Formula  Space group  System  Method  Remark  Result
added Rh atom in a-Y2Si2O7  -  +2 charge state, Fermi level at the middle of the gap, averaged over supercells using the most stable site in each  HSE06 on r2SCAN geometries  not checked against measurements; a learned potential made the glass  solution energy with a gas-phase Rh atom as reference -2.38 eV
MoN  Pnma  Mg on Mo's site, rich limits set by the pure elements or spontaneous vacancies, ignoring other compounds  r²SCAN  not checked against measurements; the perfect host can distort, which makes this less sure  dissolution energy of Mg from bulk Mg (Mo-rich) -0.76 eV; dissolution energy of Mg from bulk Mg (N-rich) -1.79 eV